hydroxylated (0001) slab of wurtzite ZnO (bridging OH: 5.6 nm⁻²), surface O atom (bonded to H and 2 Zn; 0.2 Å above the adsorbate-free surface's top heavy atom; one of 2 alike) beside the adsorbed product of the step O-H* + AlMe2(OiPr) → O-AlMe(OiPr)* + CH4, 0.92 nm⁻² coverage by r2SCAN ΔSCF on r2SCAN+rVV10 geometries (remark: its lab check passed, but had no case like this; the slab has an unscreened polarization field; the slab's own field lowers the top's lines by roughly 0.2 eV against the substrate's; the product may have lower forms) => BE(O 1s) relative to E$_{vac}$ of the surface prior to adsorption (single-line experimental calibration) 534.24 eV, O 1s CLS relative to the substrate component 0.96 eV, O 1s XPS shift due to initial-state effects, measured from the substrate's own peak -0.05 eV